DFT results

PbTe3 [P4/mmm, tetragonal] by r²SCAN -> density ρ 7.261 g/cm³, mean nearest-neighbor separation 3.208 Å, lattice parameter along the a axis 4.537 Å, c-axis lattice parameter 6.555 Å, mean distance d_avg of the 6 nearest atoms from the Pb site 3.231 Å